First-principles data

amorphous Si0.7Al0.15Sr0.15O1.78; r2SCAN+rVV10 (remark: a learned potential made the glass; this method failed its lab check; its conductivities tend to be low); 600 K thermal conductivity by the Allen-Feldman (AF) method: 0.994 W m-1 K-1
amorphous Sn0.57In0.2Ga0.14Zn0.09O1.74; r2SCAN+rVV10 (remark: a learned potential made the glass; this method failed its lab check; its conductivities tend to be low); 100 K thermal conductivity by the Allen-Feldman (AF) method: 0.449 W m-1 K-1; 150 K thermal conductivity by the Allen-Feldman (AF) method: 0.601 W m-1 K-1; 200 K thermal conductivity by the Allen-Feldman (AF) method: 0.707 W m-1 K-1; 250 K thermal conductivity by the Allen-Feldman (AF) method: 0.782 W m-1 K-1; 400 K thermal conductivity by the Allen-Feldman (AF) method: 0.898 W m-1 K-1; 500 K thermal conductivity by the Allen-Feldman (AF) method: 0.934 W m-1 K-1
amorphous Ti0.82Ba0.18O1.82; r2SCAN+rVV10 (remark: a learned potential made the glass; this method failed its lab check; its conductivities tend to be low); 100 K thermal conductivity by the Allen-Feldman (AF) method: 0.431 W m-1 K-1; 150 K thermal conductivity by the Allen-Feldman (AF) method: 0.616 W m-1 K-1; 200 K thermal conductivity by the Allen-Feldman (AF) method: 0.752 W m-1 K-1; 250 K thermal conductivity by the Allen-Feldman (AF) method: 0.850 W m-1 K-1; 400 K thermal conductivity by the Allen-Feldman (AF) method: 1.01 W m-1 K-1; 500 K thermal conductivity by the Allen-Feldman (AF) method: 1.06 W m-1 K-1
amorphous Si0.25Sb0.15Se0.6; r2SCAN+rVV10 (remark: a learned potential made the glass; this method failed its lab check; its conductivities tend to be low); 100 K thermal conductivity by the Allen-Feldman (AF) method: 0.116 W m-1 K-1; 150 K thermal conductivity by the Allen-Feldman (AF) method: 0.125 W m-1 K-1; 200 K thermal conductivity by the Allen-Feldman (AF) method: 0.131 W m-1 K-1; 250 K thermal conductivity by the Allen-Feldman (AF) method: 0.134 W m-1 K-1; 400 K thermal conductivity by the Allen-Feldman (AF) method: 0.139 W m-1 K-1; 500 K thermal conductivity by the Allen-Feldman (AF) method: 0.140 W m-1 K-1